First-principles data

According to PBEsol ΔSCF on r2SCAN+rVV10 geometries, a surface C atom (bonded to 3 H, and to Mo of the adsorbate; 1.0 Å below the adsorbate-free surface's top heavy atom) beside reacted MoF6 (split into CH3F5Mo (with CH3 from the slab, with no bond to the surface) and F (on Si)) on amorphous SiO2 with 2.1 OSiMe3 and 2.1 OH per nm² (coverage 0.69 per nm²) (remark: its lab check passed, but had no case like this; one small patch, and a learned potential made the glass; the surface is metastable, as it has a lower form; other products may be lower) has a core-level C 1s binding energy (from the vacuum level of the adsorbate-free surface, calibrated to one measured line) of 289.27 eV.

According to r2SCAN ΔSCF on r2SCAN+rVV10 geometries, a C atom (bonded to 3 H and Si; one of 3 alike) of intact adsorbed SiMe3Cl on fluorinated (-111) surface of monoclinic HfO$_{2}$ with 18.3 F atoms per nm² (coverage 0.76 per nm²) (remark: its lab check passed, but had no case like this; the surface is metastable, as it has a lower form; a bond of the surface opens) has a core-level C 1s binding energy (from the vacuum level of the adsorbate-free surface, calibrated to one measured line) of 290.97 eV.

According to PBEsol ΔSCF on r2SCAN+rVV10 geometries, a C atom (in C2H6Si; bonded to 3 H and Si) of the adsorbed product of the step SiMe3* → SiMe2* + Me* (earlier: SiMe3(NMe2) dissociates at its bond to NMe2) on adsorbate-free Mo (110) facet (coverage 0.89 per nm²) (remark: its lab check passed, but had no case like this; the product may have lower forms) has a core-level C 1s binding energy (from the Fermi level, calibrated to one measured line) of 283.99 eV.

According to r2SCAN ΔSCF on r2SCAN+rVV10 geometries, a C atom (in CH3; bonded to 3 H, and to 2 Ru of the surface) of the adsorbed product of the step AlMe3 → AlMe2* + Me* on adsorbate-free Ru (0001) facet (coverage 0.99 per nm²) (remark: its lab check passed, but had no case like this; the product may have lower forms) has a core-level C 1s binding energy (from the Fermi level, calibrated to one measured line) of 283.89 eV.